r2SCAN run on CdZnGeSe4 [I-4] (remark: without LO-TO splitting) finished: maximum zone-center phonon frequency (no LO-TO splitting) = 280 cm-1
PET-OMAD-S (machine-learned potential) run on MgNbPt2 [P4/mmm] finished: K_0 = 162 GPa